MnSb (P63/mmc), substitutional Ni impurity at the Mn site (Ni_{Mn}), 1 out of 16; PBEsol; electronic density of states near the Fermi level (within about 0.4 eV) 0.815 states/eV per atom; spin polarization near EF -29.82 %; total spin magnetic moment of the cell 40.9 μB; max. atomic spin moment ms 2.824 μB